DFT results

## CoSi2 (cobalt disilicide) [Fm-3m, No. 225], C atoms randomly occupying interstitial sites, 2.9 per 100 lattice sites, begun on the site that a DFT search chose
r²SCAN on PBEsol geometries results
remark: the interstitials may not be on their most stable site
approximate relative contribution of cobalt to the PDOS at EF: 76 %
approximate relative contribution of silicon to the PDOS at EF: 22 %
approximate relative contribution of carbon to the PDOS at EF: 2 %

## Al3Nb (niobium trialuminide) [I4/mmm, No. 139], O atoms randomly occupying interstitial sites, D022 structure, 3.1 per 100 lattice sites
r²SCAN on PBEsol geometries results
approximate relative contribution of aluminum to the PDOS at EF: 6 %
approximate relative contribution of niobium to the PDOS at EF: 92 %
approximate relative contribution of oxygen to the PDOS at EF: 2 %

## TiAl (titanium aluminide) [P4/mmm, No. 123], random distribution of Al on the Ti sublattice, 11.8 per 100 lattice sites, or 24% of the Ti sites
r²SCAN on PBEsol geometries results
approximate relative contribution of titanium to the PDOS at EF: 94 %
approximate relative contribution of aluminum to the PDOS at EF: 6 %

## Ta2N (ditantalum nitride) [P-3m1, No. 164], random distribution of W on the Ta sublattice, 3.0 per 100 lattice sites, or 5% of the Ta sites
r²SCAN on PBEsol geometries results
approximate relative contribution of tantalum to the PDOS at EF: 89 %
approximate relative contribution of nitrogen to the PDOS at EF: 5 %
approximate relative contribution of tungsten to the PDOS at EF: 6 %

## TaN (tantalum mononitride) [P-6m2, No. 187], random distribution of C on the N sublattice, 11.8 per 100 lattice sites, or 24% of the N sites
r²SCAN on PBEsol geometries results
approximate relative contribution of tantalum to the PDOS at EF: 94 %
approximate relative contribution of nitrogen to the PDOS at EF: 4 %
approximate relative contribution of carbon to the PDOS at EF: 2 %

## LiAl [Fd-3m], antisite disorder, long-range order parameter 0.75, where 1 is ordered and 0 random
r²SCAN on PBEsol geometries results
approximate relative contribution of lithium to the PDOS at EF: 31 %
approximate relative contribution of aluminum to the PDOS at EF: 69 %

## Co (cobalt) [P63/mmc, No. 194], H atoms randomly occupying interstitial sites, 3.1 per 100 lattice sites, begun with parallel moments
DFT (PBEsol) results
approximate relative contribution of cobalt to the PDOS at EF: 100 %
approximate relative contribution of hydrogen to the PDOS at EF: 0.0 %

## RuAl [Pm-3m], randomly placed interstitial H atoms, 6.1 per 100 lattice sites
r²SCAN on PBEsol geometries results
approximate relative contribution of ruthenium to the PDOS at EF: 100 %
approximate relative contribution of aluminum to the PDOS at EF: 0.0 %
approximate relative contribution of hydrogen to the PDOS at EF: 0.0 %